Calculated properties

[HSE06 ΔSCF on r2SCAN geometries] 4H-SiC (P63mc), N on C's site next to S on C's site, 4H polytype, charge +1, on the C site with 4 Si at 1.88 to 1.90 Å and the C site with 4 Si at 1.89 Å, atom: S with 4 Si at 2.16 to 2.48 Å, part of the defect (remark: such values missed their lab check, which had only other elements): S 2p core-level binding energy shift relative to substitutional S on the C site in charge state +2 = -1.02 eV
[HISS] near-interface C_Si defect in SiO2/4H-SiC(11-20), mixed C/O coordination (1 C, 3 O), 0.6 Å inside a-SiO2 from interface 2 (remark: one site in one model; involves a charge that breaks a bond of the interface's own; its depth differs with its charge; the same calculation in HSE06 missed its lab check): thermodynamic charge-state transition energy (-1/-2) measured from the valence band top of 4H-SiC = 3.20 eV
[DFT-r2SCAN] diamond-cubic Ge (No. 227), N_Ge–F_i complex, at the measured lattice, charge 0, C1 but nearly Cs symmetry, local vibrational mode: the 4th highest of 4 (remark: the structure may be metastable in r2SCAN): isotopic shift in harmonic frequency on replacing the defect's ¹⁴N with ¹⁵N = -9.4 1/cm
[DFT-PBEsol] a 6-atom Mn cluster on θ-TaN(0001), with a full layer of NH in the places of the next N, lowest form found, unreacted with the surface (remark: the same calculation in r2SCAN+rVV10 missed its lab check; a larger cell may hold a lower, longer shape; rests on an intact structure that is metastable against reacting with the surface; its magnetic state differs between methods; an idealized termination): Eb = [n E_adatom/slab − E_cluster/slab − (n − 1) E_slab]/n = -0.14 eV, dissociation energy for loss of one atom as an isolated adatom = -0.08 eV, cluster binding energy per atom with respect to atoms in vacuum (> 0 if bound) = 2.85 eV, fragmentation energy into adsorbed clusters of 4 and 2 atoms = -0.53 eV, fragmentation energy into adsorbed clusters of 3 and 3 atoms = -1.57 eV
[BEEF-vdW on rescaled rev-vdW-DF2 geometries] Pd in place of one Rh atom in the top plane of the stepped Rh(211) surface (remark: the same calculation in rev-vdW-DF2 missed its lab check on pure metals): E_f(Pd_Rh) with respect to solid Pd and Rh = -0.40 eV, segregation energy E_seg with respect to the same type of site at a depth of 4.5 Å (negative if this site is favoured) = -0.72 eV
[rev-vdW-DF2] CH3CH(CH3)NCHCHNC(CH3)CH3/Ni2Al3(10-11) (Al-terminated): shortest interfacial C–Al bond, adsorbate C to surface Al = 2.11 angstrom, shortest interfacial N–Al bond, adsorbate N to surface Al = 1.98 angstrom, maximum C-C bond length within the adsorbate = 1.53 angstrom, largest C-N bond length inside the adsorbate = 1.53 angstrom
[BEEF-vdW on rescaled rev-vdW-DF2 geometries] fluorine interstitial in the subsurface region of IrSi(011) (Si-terminated), axes b < a < c, weakest-bound atom of a 5.1 F atoms/nm² adlayer (4 per cell), rest left on the surface, most stable site 2.15–4.3 Å below the surface (remark: the same calculation in rev-vdW-DF2 missed its lab check on pure metals; a whole plane shifted sideways, so it may depend on the slab's size): ΔE relative to on-surface F = 4.80 eV
[RPBE//rev-vdW-DF2] the reaction Al(dmap)(CH3)2* → Al(CH3)2* + dmap* on Al/Cu-terminated η2-CuAl(001) (axes b < c < a), dmap: 1-dimethylamino-2-propoxide (remark: the barrier may be too low, as DFT didn't follow the whole path): energy barrier for the surface reaction from the adsorbed initial state = 0.99 eV, ETS relative to the gas-phase reactant = 0.78 eV
[HSE06 on r2SCAN geometries] amorphous In-Ga oxide (In:Ga = 1:1), O atom (bonded to 4 In at 2.12 to 2.21 Å), defect-free, quenched sample 5 (remark: such values missed their lab check; a learned potential made the glass): ¹⁷O quadrupole coupling constant (C_Q) = 1.56 MHz
[HSE06 ΔSCF on r2SCAN+rVV10 geometries] hydroxylated monoclinic HfO2(001) surface (7.6 bridging OH/nm²), N atom (bonded to 2 H and N, and to Hf of the surface) of intact adsorbed N2H4, areal coverage of 0.95 per square nanometer (remark: its lab check passed, but had no case like this): EB(N 1s) (adsorbate-free surface E_vac = 0, calibrated to one experimental line) = 406.37 eV
[RPBE//r2SCAN+rVV10] fluorinated In2O3(111) surface of the bixbyite phase at a F coverage of 3.4 nm⁻², reaction In* + 3 F* + CH3COOH(g) → In vacancy + InF2(CH3COO)(g) + HF(g) at a top In atom (originally bonded to 3 O and 3 F), 1.78 nm^2 surface supercell (remark: r2SCAN+rVV10 missed its lab check on which materials etch): net reaction energy per atom removed = 3.40 eV
[PBEsol on rescaled r2SCAN geometries] Al3Cu2 (No. 164), freestanding 0.41-nm-thick (11-20)-oriented thin film, number of atomic layers: 2, T: 300 K, transport axis: [1-100] (remark: not checked against measurements): ballistic electrical conductance per unit transverse length = 4.18 G₀/nm, ballistic conductance per unit cross-sectional area = 0.791 ×10¹⁵ S/m², (G_bal/A)/(G_bal/A)_bulk = 1.34, electrical conductivity normalized to the bulk value for the same constant relaxation time = 1.12